Simulation summary

1. AsTeBr [P3m1]: hybrid DFT (HSE06) calculated E_g^dir 1.49 eV
2. CaNiMn2O5 [Pbcm]: r2SCAN+U calculated E_g^dir 1.29 eV
3. SrAlSiH [P3m1]: r2SCANh calculated E_g^dir 1.89 eV, crystal density 3.13 g/cm³, energy relative to competing phases -55 meV atom⁻¹
4. Ti5Sn2S12 [P2/m]: r2SCAN+rVV10 calculated E_g^dir 0.39 eV
5. Li3FePtO5 [P21/m]: r2SCAN+U calculated E_g^dir 1.94 eV
6. CaMg3I8 [P-3m1]: hybrid DFT (HSE06) calculated E_g^dir 4.63 eV
7. TlCa2LuO5 [Cmc21]: hybrid DFT (HSE06) calculated E_g^dir 3.11 eV
8. orthorhombic barium difluoride: hybrid DFT (HSE06) calculated E_g^dir 9.14 eV [observed: BaF2 (fluorite, Fm-3m): smallest direct gap = 11.0 eV (single crystal, Γ15-Γ1 interband transition, above exciton peak, reflection spectra)]
9. RbAgPSe3 [C2/m]: hybrid DFT (HSE06) calculated E_g^dir 1.91 eV
10. KRuO3 [P63/mmc]: r2SCANh calculated E_g^dir 2.26 eV, crystal density 4.11 g/cm³
11. LiSmSe2 [I41/amd]: hybrid DFT (HSE06) (remark: 4f levels left out) calculated E_g^dir 2.28 eV
12. Ba2SiO4 (dibarium silicate) [Imm2]: hybrid DFT (HSE06) calculated E_g^dir 4.71 eV, crystal density 4.43 g/cm³, energy relative to competing phases 146 meV atom⁻¹ [observed: Ba2SiO4 (Pnma): density = 5.4 g/cm³]